## ZnPtRu3 (C2/c)
PET-OMAD-S (machine-learned potential) results
bulk modulus: 267 GPa

## PdFe4Hf (F-43m), neutral Pd(Hf) center, 24 atoms per supercell
r²SCAN results
mean radial displacement of the defect's first coordination shell (positive outward): -0.017 Å
largest displacement of a host atom: 0.022 Å